At the r²SCAN+rVV10 level, PdLaSb (space group P63/mmc, No. 194) shows a volume of 25.2 Å³ per atom.
At the r2SCAN level, AuYS2 (0001) (space group R-3m, No. 166) shows a surface energy of 0.53 J/m².
At the r2SCAN level, a neutral vacant Co site (Va_{Co}) in Al8Co4Mg3 (space group Fm-3m, No. 225) (Co-rich) shows a formation energy of -1.69 eV.
According to r2SCAN, AlCu4Ba2Si (space group P-3m1, No. 164) has a formation energy of -0.26 eV per atom.